| Crystal | Space group | System | measured | Functional | Result |
|---|---|---|---|---|---|
| IrCo5 | No. 38 | (100) biaxial strain, ε = +2% | - | GGA-PBE | unit-cell edge length a 4.042 Å; length of lattice vector b 2.628 Å; cell parameter along the c axis 13.42 Å; ρ_calc 11.34 g/cm3; average nearest-neighbor distance ⟨dNN⟩ 2.509 Å; shortest Co–neighbor distance in the first coordination shell 2.492 Å |
| SnGeSe2 | - | 2D form | - | GGA-PBE | unit-cell edge length a 4.108 Å; length of lattice vector b 4.425 Å; average nearest-neighbor distance ⟨dNN⟩ 2.626 Å; height difference Δz between the highest and lowest atoms 2.692 Å |
| TiMoN | No. 109 | (001) biaxial strain, ε = -0.8% | - | GGA-PBE | unit-cell edge length a 4.196 Å; cell parameter along the c axis 8.310 Å; ρ_calc 7.166 g/cm3; average nearest-neighbor distance ⟨dNN⟩ 2.052 Å; shortest Ti–neighbor distance in the first coordination shell 2.042 Å; maximum first-shell bond length around titanium 2.098 Å |
| WMn2Sn | Fm-3m | - | a = 6.317 Å (L21, 298 K) | GGA-PBE | unit-cell edge length a 6.093 Å; ρ_calc 12.11 g/cm3; average nearest-neighbor distance ⟨dNN⟩ 2.638 Å; shortest Mn–neighbor distance in the first coordination shell 2.638 Å; maximum first-shell bond length around manganese 2.638 Å |
| rutile GeO2 | P42/mnm | -0.5% biaxial strain in the (001) plane | unstrained GeO2 (rutile structure, P42/mnm): density = 6.279 g/cm³ (298 K); unstrained GeO2 (rutile type, P42/mnm): a = 4.397, c = 2.862 Å | GGA-PBEsol | unit-cell edge length a 4.404 Å; cell parameter along the c axis 2.896 Å; ρ_calc 6.186 g/cm3; average nearest-neighbor distance ⟨dNN⟩ 1.886 Å; shortest Ge–neighbor distance in the first coordination shell 1.886 Å; maximum first-shell bond length around germanium 1.905 Å |
| Al7P3As4 | No. 5 | (001) biaxial strain, ε = -1% | - | GGA-PBE | unit-cell edge length a 12.46 Å; length of lattice vector b 5.577 Å; cell parameter along the c axis 8.979 Å; ρ_calc 3.127 g/cm3; average nearest-neighbor distance ⟨dNN⟩ 2.403 Å; shortest As–neighbor distance in the first coordination shell 2.457 Å |
| InGaAs2 | No. 166 | (0001) biaxial strain, ε = +0.8% | - | GGA-PBE | unit-cell edge length a 3.976 Å; cell parameter along the c axis 19.08 Å; ρ_calc 6.375 g/cm3; average nearest-neighbor distance ⟨dNN⟩ 2.754 Å; shortest As–neighbor distance in the first coordination shell 2.713 Å; maximum first-shell bond length around arsenic 2.877 Å |
| Al3NPAs | No. 156 | - | - | GGA-PBEsol | unit-cell edge length a 3.651 Å; cell parameter along the c axis 9.107 Å; ρ_calc 3.172 g/cm3; average nearest-neighbor distance ⟨dNN⟩ 2.148 Å |
| MoSi2-type Cr2Al | - | [110] axis strained uniaxially by -1% | unstrained Cr2Al (C11, I4/mmm): a = 3, c = 8.63 Å; unstrained Cr2Al (I4/mmm): density = 5.633 g/cm³ (X-ray) | GGA-PBE | unit-cell edge length a 2.942 Å; cell parameter along the c axis 8.678 Å; ρ_calc 5.792 g/cm3; average nearest-neighbor distance ⟨dNN⟩ 2.444 Å; shortest Cr–neighbor distance in the first coordination shell 2.359 Å; maximum first-shell bond length around chromium 2.380 Å |
| Ba2ScTe3F | No. 107 | at p = 3 GPa | - | GGA-PBE | unit-cell edge length a 5.550 Å; cell parameter along the c axis 15.14 Å; ρ_calc 5.139 g/cm3; average nearest-neighbor distance ⟨dNN⟩ 2.641 Å; mean radius of the first coordination shell around the barium site 3.191 Å |
| In4PSb3 | P3m1 | -1.6% biaxial strain in the (0001) plane | - | GGA-PBEsol | unit-cell edge length a 4.416 Å; cell parameter along the c axis 14.92 Å; ρ_calc 5.640 g/cm3; average nearest-neighbor distance ⟨dNN⟩ 2.697 Å; shortest P–neighbor distance in the first coordination shell 2.557 Å; maximum first-shell bond length around phosphorus 2.648 Å |
| MgLa2Ni2 | P4/mbm | - | a = 7.654 Å (Mo2FeB2 type) | GGA-PBEsol | unit-cell edge length a 7.490 Å; cell parameter along the c axis 3.862 Å; ρ_calc 6.430 g/cm3; average nearest-neighbor distance ⟨dNN⟩ 2.795 Å; shortest La–neighbor distance in the first coordination shell 2.920 Å; maximum first-shell bond length around lanthanum 2.948 Å |